Computed values

Within TPSS, orthorhombic Al₄NiPt₂Ru in Cmmm is found to have a density of states N(E) averaged over approximately E_F ± 0.2 eV of 0.334 states/eV per atom.

Within r2SCAN, orthorhombic In₂Sb₄SnZn in Amm2 is found to have an energy per atom referenced to the I-42m atomic arrangement of 13.54 meV atom⁻¹.

rhombohedral Co₂Rh₃ in R-3m was studied in r2SCAN, where its mean atomic volume equals 12.8 A^3/atom.

Within PBEsol, hexagonal gadolinium oxide in P-3m1 (+1% (10-10) biaxial strain) is found to have a maximum local spin moment of 6.778 μ_B, a strain energy per atom of 0.989 meV atom⁻¹ and a mean in-plane normal stress in the tension-positive convention of 1.314 GPa.

Within PBEsol, fcc Fe in Fm-3m (-1.5% uniaxial strain along [110], other dimensions held) is found to have a density of states N(E) averaged over approximately E_F ± 0.2 eV of 1.583 states/eV per atom, an average Fermi velocity of 3.827 10⁵ m/s, a spin polarisation near the Fermi level of -7.58 %, a maximum local spin moment of 0.350 μ_B, a strain energy per atom of 4.662 meV atom⁻¹ and a uniaxial stress σ (positive in tension) of -9.770 GPa. Measurements on unstrained Fe (γ (fcc), Fm-3m) find an ordered moment of 0.7 μB (for Fe, approximate, metastable γ-Fe at low temperature).

trigonal S₆TiZr₂ in P-31m (P-31m-type order, 33% pairs of dissimilar atoms) was studied in HSE06 (remark: doubtful: it includes the strain energy of another functional's geometry), where its total energy with respect to the P-31m configuration with 67% unlike-atom pairs equals 4.404 meV atom⁻¹.

rhombohedral CoCrF₆ in R-3 was studied in LDA, where its magnetic moment per atom equals 0.12 μB/atom.

rhombohedral Bi₂FeO₆Ti in R-3 was studied in r2SCAN, where its lattice parameter a equals 5.734 Å, its lattice parameter c equals 13.12 Å, its calculated density equals 8.238 g cm⁻³ and its mean nearest-neighbour distance equals 2.071 Å.